Simulation summary

HSE06 hybrid DFT run on α-quartz GeO₂ (space group P3₁21), nitrogen dopant on an oxygen site (remark: this charge state isn't settled) finished: r_min(N–Ge), charge state q = -1 = 1.74 Å, N off-site displacement, q = -1 = 0.27 Å
r²SCAN+rVV10 run on alpha-GeTe (space group R3m), N on Te's site finished: r_min(N–Ge), charge state q = -1 = 1.92 Å, N off-site displacement, q = -1 = 0.83 Å